Computed values

| Crystal | System | Method | Remark | Result |
|---|---|---|---|---|
| a-SiO2 surface, OH coverage 4.1 nm⁻² | etch step (*O)3Si(OH) + HF(g) + NH3(g) → (*O)3SiF + H2O(g) + NH3(g) (HF replacing OH, with NH3 as the proton's relay), at a site where one Si atom starts bonded to O at 1.60, O at 1.63, O at 1.64, O at 1.64 Å, 1.45 nm² cell | RPBE//r2SCAN+rVV10 | not checked against measurements; one patch of a glass that a learned potential made; one site of one small amorphous model; the surface is metastable, as it has a lower form | combined adsorption energy of the two reactant molecules before reaction (negative = exothermic) -1.20 eV; net reaction energy including product desorption, relative to the separated reactants -0.32 eV; reaction energy to the adsorbed products, referenced to the separated reactants, excluding desorption -0.28 eV; combined desorption energy of the two gas-phase products -0.04 eV |
| (110)-oriented silicon in which every top surface atom carries one H atom | etch step (*Si)(*SiH)SiF2 + HF(g) + H2O(g) → (*Si)SiF3 + *SiH2 + H2O(g) (HF breaking the Si-Si chain bond, with H2O as the proton's relay; once the site has reacted with 1 HF), 1.25 nm² cell | r2SCAN+rVV10 | not checked against measurements | combined adsorption energy E_ads of both molecules in the pre-reaction complex (negative if favourable) -0.84 eV; energy of the separated products relative to the separated reactants -0.77 eV; overall reaction energy at the best site identified (reactants and products both separated) -0.92 eV; E(adsorbed products) − E(separated reactants) -1.01 eV; E_des of the gaseous product 0.24 eV |